[GGA-PBEsol] orthorhombic TiSi (Pnma, #62), randomly placed Si vacancies, Si-site fraction 12%, overall site fraction 6.2/100: minimum Si–Si nearest-neighbor distance = 2.34 Å, minimum interatomic distance r_min for Si-Ti pairs = 2.48 Å, minimum Ti–Ti nearest-neighbor distance = 2.96 Å
[GGA-PBEsol] cubic V3Si (Pm-3n, #223), randomly placed Si vacancies, Si-site fraction 25%, overall site fraction 6.2/100 (remark: many defects may have changed form on relaxing): minimum Si–Si nearest-neighbor distance = 3.79 Å, minimum interatomic distance r_min for Si-V pairs = 2.39 Å, minimum V–V nearest-neighbor distance = 2.05 Å
[GGA-PBEsol] PtSi (Pnma), randomly placed Si vacancies, 3.0 per 100 lattice sites, or 6% of the Si sites (remark: the perfect host distorts too): minimum Si–Si nearest-neighbor distance = 2.67 Å, minimum interatomic distance r_min for Si-Pt pairs = 2.32 Å, minimum Pt–Pt nearest-neighbor distance = 2.76 Å